DFT results

[vdW-DF-cx] WRh, film with its surfaces parallel to the (110) planes, approx. thickness: 8 Å, orientation: {100} (parent cubic basis): work function φ = 4.8 eV
[vdW-DF-cx] BaSr2FeO5, film with its surfaces parallel to the (010) planes, thickness ≈ 12 Å, indices referred to the ordered cell (remark: doubtful): work function φ = 3.2 eV